Crystal & Space group & Case & Theory & Remark & Result \\
\hline
amorphous Ga-Zn oxide (Ga:Zn = 2:1) & - & O atom (bonded to 3 Ga; 3.00 Å from the defect) at an O vacancy (charge 0; the missing O was bonded to 2 Ga and 1 Zn; nearest metals Ga at 1.4 Å, Ga at 1.7 Å, Zn at 2.3 Å, Ga at 3.1 Å and Ga at 3.1 Å) & LAK on r2SCAN geometries & such values missed their lab check; a learned potential made the glass & quadrupole coupling C_Q of ¹⁷O 5.28 MHz \\
amorphous indium gallium zinc oxide with an atomic ratio of In:Ga:Zn = 3:1:1 & - & O atom (bonded to 2 In and 2 Zn at 1.94 to 2.40 Å), undefected host, quenched structure no. 8 & r²SCAN & such values missed their lab check; a learned potential made the glass & quadrupole coupling C_Q of ¹⁷O 2.96 MHz; field-gradient asymmetry η 0.10 \\
vacancy-compensated Er-doped Pca2₁ Hf$_{0.5}$Zr$_{0.5}$O$_{2}$, Er on 6.25% of cation sites and vacancies on 1.56% of O sites & - & film constrained in plane to the (001) net of the polar phase, biaxially strained by -2%, own lowest-energy orientation, alloy modeled by one Hf$_{15}$Zr$_{15}$Er$_{2}$O$_{63}$ SQS & HSE06 on r2SCAN+rVV10 geometries & not checked against measurements; 4f levels left out & highest filled level relative to the polar Pca21 film's (aligned at the anions) -0.07 eV; lowest empty level relative to the polar Pca21 film's (aligned at the anions) -0.04 eV \\
Al(CH3CH(CH2)CH3)2(dmap) adsorbed on Al-terminated NiAl(100) & - & dmap: 1-dimethylamino-2-propoxide & rev-vdW-DF2 & this method missed its lab check on binding energies & harmonic free energy of adsorption at 10 Pa (200 °C) -1.08 eV; harmonic free energy of adsorption at 10 Pa (300 °C) -0.75 eV; harmonic free energy of adsorption at 10 Pa (400 °C) -0.43 eV \\
O vacancy with Mg in place of Hf beside it near the interface of amorphous HfO2 on amorphous SiO2 & - & a-HfO$_{2}$ side of interface 1, d = 0.3 Å & HSE06 & one site in one model; this method missed its lab check & transition level above valence band of amorphous HfO2 (0/-2) 4.43 eV \\
otherwise clean GaP(110) surface & - & reaction PH3(g) + Cl* → PH2* + HCl(g) (exchange with a surface group; the molecule's H atom bonds to the surface group's Cl atom, and the rest of the molecule stays on the surface) at a surface Ga atom, with H bound to one P next to the site, in a cell of 1.25 nm² & HSE06-D3(BJ)//r2SCAN+rVV10 & its k-points omit Γ, so the gap may be too wide & computed gap of the thin slab with its surface states (before the step) 2.39 eV; highest occupied level of the slab (before the step, relative to vacuum) -6.27 eV; lowest unoccupied level of the slab (before the step, relative to vacuum) -3.87 eV; computed gap of the thin slab with its surface states (after the step, with any gaseous product gone) 2.24 eV; highest occupied level of the slab (after the step, with any gaseous product gone, relative to vacuum) -5.96 eV; lowest unoccupied level of the slab (after the step, with any gaseous product gone, relative to vacuum) -3.72 eV \\
($\bar{1}$11)-oriented monoclinic HfO$_{2}$ after surface hydroxylation (2.3 × 10¹⁴ terminal and 2.3 × 10¹⁴ bridging OH groups/cm²) & - & surface O atom (bonded to Hf, and to W of the adsorbate; accepting an H bond from O; level with the adsorbate-free surface's top heavy atom) beside the adsorbed product of the step O-W(NtBu)2(NMe2)* + H2O → O-W(NtBu)2(OH)* + HNMe2 (earlier: W(NtBu)2(NMe2)2 binds at O-H and loses NMe2 as HNMe2), θ = 0.76 nm⁻² & r2SCAN+rVV10 & the product may have lower forms & bond length O-Hf 2.09 Å; bond length O-W (to the adsorbate) 1.85 Å; hydrogen-bond length from H to its acceptor (accepted from O) 2.12 Å \\
GaN (0001) bearing three Cl atoms for each four Ga atoms of the top layer & - & one impact of a neutral 15 eV Ar atom, normal impact, in-plane distance from the aim point 1.42 Å for Cl (height 1.8 Å) and 0.16 Å for Ga (depth 0.1 Å), sample at 0 K, depths referenced to the topmost host atom, negative outward & r2SCAN molecular dynamics & one trajectory, not a mean & depth of the projectile (at 1.3 fs) -5.24 Å; depth of the projectile (at 8.9 fs) -4.59 Å; depth of the projectile (at 16.6 fs) -3.94 Å; depth of the projectile (at 24.7 fs) -3.30 Å; depth of the projectile (at 30.3 fs) -2.93 Å; depth of the projectile (at 34.4 fs) -2.68 Å \\
amorphous indium gallium zinc oxide with an atomic ratio of In:Ga:Zn = 2:1:2 & - & O atom (neighbours Ga at 1.87 Å (which has 4 O), Zn at 2.04 Å (4 O), In at 2.14 Å (5 O), In at 2.38 Å (6 O)), quenched sample no. 5, free of defects, convolved with a 1 eV broadening function, energies calibrated on the observed peak of ZnO & r2SCAN with half a core hole & such values missed their lab check; a learned potential made the glass & onset of the O K-edge absorption (where the cross-section reaches 0.25 Mb) 532.45 eV; centroid of the O K-edge absorption (over 528 to 548 eV) 538.63 eV; peak energy of the O K-edge absorption (1st of 2 peaks) 535.1 eV; peak energy of the O K-edge absorption (2nd of 2 peaks) 537.1 eV \\
amorphous indium gallium zinc oxide with an atomic ratio of In:Ga:Zn = 2:3:1 & - & O atom (bonded to 1 In and 2 Ga; 3.38 Å from the defect) at interstitial H (charge +1; as a hydroxyl; nearest metals Ga at 2.3 Å, Ga at 2.6 Å, In at 2.6 Å, In at 3.0 Å and Ga at 3.0 Å) & r²SCAN & not checked against measurements; a learned potential made the glass; without the cell's charged background, about 0.2 eV higher per unit of positive charge; with the core hole its sign may differ & initial-state O 1s binding-energy shift (relative to its element's mean in the defect-free film) -0.46 eV; initial-state O 1s binding-energy shift (relative to the same atom without the defect) 0.12 eV \\
(10$\bar{1}$0) α-quartz SiO$_{2}$ bearing 7.6 vicinal OH groups per nm² & - & etch step (*O)3SiF + Cl2(g) → (*O)2SiClF + *OCl (Cl2 breaking the Si-O back bond), cell area 1.31 nm² & r2SCAN+rVV10 & the reference surface relaxed to a lower form & zero-point correction to the activation barrier (from the adsorbed state) -0.05 eV; zero-point correction to the transition-state energy (relative to the separated reactants) -0.03 eV; zero-point correction to the adsorption energy before reaction 0.02 eV; zero-point correction to the reaction energy (from the separated reactants to the product) 0.02 eV \\
molybdenum (Mo) & Im$\bar{3}$m, No. 229 & adsorbed Br* on the (110) facet, surface: vicinal (5 4 $\bar{1}$) (no reconstruction), step-edge direction: [1$\bar{1}$1], terrace width: 11.5 Å, coverage: 1 Br per 8.1 Å of step, adsorption site: step, coordination: 2 step-edge Mo & r2SCAN+rVV10 on rescaled PBEsol geometries & not checked against measurements & energy relative to its best terrace site -0.29 eV \\
the reaction Ir(CH2CHCH2)3* → Ir(CH2CHCH2)2(CH2CCH2)* + H* on Ir(111) precovered with 7.4 O per nm² & - & 1.61 nm² cell & harmonic transition-state theory on RPBE//rev-vdW-DF2 & the barrier may be far too high, as the path may not begin at the reactant's lowest pose; may be too fast, as any rise to the separated fragments isn't counted; the reactant is unbound in this method, so this means little & log10 of the forward rate constant in s⁻¹ (200 °C) 4.4; log10 of the forward rate constant in s⁻¹ (300 °C) 6.0; log10 of the forward rate constant in s⁻¹ (400 °C) 7.1 \\
titanium (Ti) & P6$_{3}$/mmc, No. 194 & free-standing (0001) nanofilm (thickness 0.7 nm), 3-atomic-layer film with current flowing along [1$\bar{1}$00] at 300 K & r²SCAN & not checked against measurements; magnetic here, unlike the bulk, perhaps spuriously; functionals differ widely on its moments & ballistic conductance per width 7.02 G₀/nm; ballistic conductance per cross-sectional area 0.782 ×10¹⁵ S/m²; ratio to the bulk's ballistic conductance per area 1.31; ratio to the bulk's conductivity (at the same constant relaxation time) 1.09; share of the ballistic conductance in the majority spin channel 70 % \\
amorphous indium gallium zinc oxide with an atomic ratio of In:Ga:Zn = 5:1:6 & - & O atom (neighbours Zn at 1.85 Å (which has 3 O), Ga at 1.85 Å (4 O), Zn at 2.00 Å (4 O), Zn at 2.40 Å (4 O); 3.93 Å from the defect) at an O vacancy (charge +2; the missing O was bonded to 1 In and 3 Zn; nearest metals Zn at 2.2 Å, In at 2.3 Å, Zn at 2.3 Å, Zn at 2.9 Å and Zn at 3.7 Å) & HSE06 on r2SCAN geometries & such values missed their lab check; a learned potential made the glass; includes a lasting rearrangement of the glass & quadrupole coupling C_Q of ¹⁷O -3.35 MHz; field-gradient asymmetry η 0.36 \\
a shorted capacitor of wurtzite Al0.86Sc0.14N (0001) between WSi2(110) electrodes & - & 8 cation planes thick, ordered alloy with zigzag chains of the rarer cation, tetragonal WSi2 strained to fit the film, abrupt single-domain model, planes counted from the interface that the polarization points away from & r2SCAN+rVV10 & not checked against measurements; the electrode is strained by up to 7.7%; an electrode reconstructed & out-of-plane polar cation-anion offset in cation plane 1 0.54 Å; out-of-plane polar cation-anion offset in cation plane 2 0.57 Å; out-of-plane polar cation-anion offset in cation plane 3 0.57 Å; out-of-plane polar cation-anion offset in cation plane 4 0.57 Å; out-of-plane polar cation-anion offset in cation plane 5 0.57 Å; out-of-plane polar cation-anion offset in cation plane 6 0.57 Å \\
bilayer of GaSe-type Ga2SeTe (Se-Ga-Ga-Te from the bottom) on SnSe2 midway between AbC AbbA and AbC BccB stacking & - & registry given bottom first, anions in caps, strained to a shared lattice constant a & HSE06-D3(BJ) on r2SCAN+rVV10 geometries & not checked against measurements & electrostatic potential step (vacuum above minus below) 378.5 mV \\
silicon (Si) & Fd$\bar{3}$m, No. 227 & ordered substitutional alloy with N occupying 1/16 of the Si sites, charge-neutral Si$_{15}$N cell with R3m symmetry, sheared on the (111) plane in the [11$\bar{2}$] direction, remaining stresses relaxed to zero & RPBE & not checked against measurements; the structure may change to another form before the highest stress; the cell distorts with no load, and only one orientation of that was followed; earlier instabilities weren't tested & engineering shear strain at the peak stress 30.2 %; change in the ideal shear strength from the pure host's -37.9 % \\
HI adsorbed on Al/Cu-terminated η2-CuAl(001) (axes b < c < a) & - & - & detailed balance with unit sticking on optB88-vdW//rev-vdW-DF2 & the same calculation in rev-vdW-DF2 missed its lab check on binding energies; some starts fell apart, so it may be short-lived & log10 of the desorption rate constant in s⁻¹ (200 °C) 10.5; log10 of the desorption rate constant in s⁻¹ (300 °C) 11.1; log10 of the desorption rate constant in s⁻¹ (400 °C) 11.6 \\
gas-phase dissociative electron attachment e⁻ + ZnMe(tBu) → Zn(tBu)⁻ + CH3 & - & - & CCSD(T)//ωB97X-D3(BJ) & not checked against measurements & thermochemical threshold energy at 0 K 2.12 eV \\
iridium oxide (IrO$_{2}$) & P4$_{2}$/mnm, No. 136 & bismuth replacing oxygen (BiO), Δμ$_{i}$ ≤ 0 and vacancy E$_{f}$ ≥ 0 as the only bounds on the rich limits, no limits from other compounds & RPBE on r2SCAN geometries & not checked against measurements & solution energy (Ir-rich, Bi from bulk Bi) 7.07 eV; solution energy (O-rich, Bi from bulk Bi) 7.99 eV \\
vacancy-compensated Y-doped Hf$_{0.75}$Zr$_{0.25}$O$_{2}$ (monoclinic, P21/c) with 12.5% Y on cation sites and 3.12% vacancies on O sites & - & zero pressure, one Hf$_{21}$Zr$_{7}$Y$_{4}$O$_{62}$ SQS & HSE06 on r2SCAN+rVV10 geometries & not checked against measurements & energy relative to the polar Pca21 phase -41.6 meV per formula unit \\
4H-silicon carbide & - & phosphorus interstitial (P$_{\mathrm{i}}$) & r2SCAN with HSE06 band edges & a lower state may be missing; the guest may have taken a host atom's site; a further charge may be stable & highest stable charge 5 e \\
R3m γ-InSe with 3.12% Sn_In (Sn concentration 5.3×10²⁰ cm⁻³) & - & bulk layered crystal, periodic array of neutral dopants, site beside 3 Se and 1 In (in its layer's upper half, along z), at the undoped r2SCAN+rVV10 lattice, site symmetry m, no spin-orbit coupling & TASK on r2SCAN+rVV10 geometries & not checked against measurements; another form is close in energy, and other methods may prefer it; the conduction band edge is ill-defined & shift on doping of the lowest level into which the conduction band edge splits (minority spin) -0.169 eV; spectral weight of the lowest level into which the conduction band edge splits (minority spin) 73 %; shift on doping of the second-lowest level into which the conduction band edge splits (minority spin) 0.287 eV; spectral weight of the second-lowest level into which the conduction band edge splits (minority spin) 24 % \\
zinc blende indium phosphide & F$\bar{4}$3m, No. 216 & tungsten replacing indium (WIn), M$_{tot}$ = 2 μ_B at q = +1, M$_{tot}$ = 1 μ_B at q = 0 & HISS & this method missed its lab check & transition level above valence band (+1/0) 1.38 eV; transition level below conduction band (+1/0) 0.34 eV \\
elementary step CoCl$_{2}$* → CoCl* + Cl* over Al/Co-terminated CoAl(110) with 14.3 Al adatoms per nm² & - & supercell area of 0.91 nm² & optB88-vdW//rev-vdW-DF2 & the same calculation in rev-vdW-DF2 missed its lab check on clean surfaces' barriers; the clean surface's value is doubtful & energy of the transition state less that on the clean surface, both relative to the gas -1.49 eV \\
bare (100) surface of MgO & - & ordered monolayer of the amine C18H39N (R-NH2 → RNH2*, R = octadecyl), 2-molecule cell, 4.55 molecules/nm² & BEEF-vdW on rev-vdW-DF2 geometries & not checked against measurements & reaction energy per molecule (from the uncoated surface and the gas, negative if favourable) -1.58 eV \\
beryllium oxide (BeO) & P6$_{3}$mc, No. 186 & WZ, [2$\bar{1}$$\bar{1}$0] tension, other σ$_{ij}$ = 0 & PBEsol & - & true tensile stress (at 15% tensile strain) 37.3 GPa; true tensile stress (at 17.5% tensile strain) 40.1 GPa; true tensile stress (at 20% tensile strain) 42.1 GPa \\
monoclinic zirconium dioxide & P2$_{1}$/c, No. 14 & lanthanum-nitrogen pair (LaZr–NO), charge +3, spin 1/2, on the O site with 3 Zr at a mean 2.09 Å, about C1 symmetry, nucleus: La with 6 O at 2.21 to 2.43 Å and 1 N at 3.00 Å, part of the defect, 3.0 Å from the atom with the most spin & HSE06 & the isotropic part lacks core polarization & isotropic ¹³⁹La hyperfine coupling a -3.49 MHz; axial ¹³⁹La hyperfine coupling b (A∥ = a + 2b) 0.42 MHz \\
the reaction Al(dmap)(CH3)2* → Al(CH3)2* + dmap* on Cu(111) & - & dmap: 1-dimethylamino-2-propoxide & harmonic transition-state theory on RPBE//rev-vdW-DF2 & DFT didn't follow the whole path; the reactant is unbound in this method, so this means little & log10 of the forward rate constant in s⁻¹ (200 °C) -3.3; log10 of the forward rate constant in s⁻¹ (300 °C) -0.4; log10 of the forward rate constant in s⁻¹ (400 °C) 1.6 \\
Si dangling bond backed by two O and one Si near the SiO$_{2}$/Si(110) interface & - & 1.4 Å into the amorphous SiO2 from interface 1, total charge 0, reaction: Si-Cl + H2O → Si-OH + HCl & r2SCAN+rVV10 + transition-state theory with a kT/h prefactor & one path at one site in one model; a higher saddle may be missing; not checked against measurements & log10 of the zero-point-corrected forward rate per second (at 125 °C) -0.8; log10 of the zero-point-corrected forward rate per second (at 400 °C) 5.1; log10 of the zero-point-corrected reverse rate per second (at 125 °C) -2.4; log10 of the zero-point-corrected reverse rate per second (at 400 °C) 4.1 \\
titanium nitride (TiN) & Fm$\bar{3}$m, No. 225 & [11$\bar{2}$]-oriented open step on the titanium-terminated (111) face, (243) vicinal, unreconstructed one-layer step, 8.9 Å wide terraces, next-to-lowest PBEsol energy edge termination at midpoint chemical potentials, least-coordinated Ti having 2 neighbours, no excess of either element & PBEsol & the same calculation in r2SCAN+rVV10 missed its lab check; the unreconstructed terrace may be unstable against steps & step formation energy per period 679 meV; step formation energy per length 131.7 meV/Å \\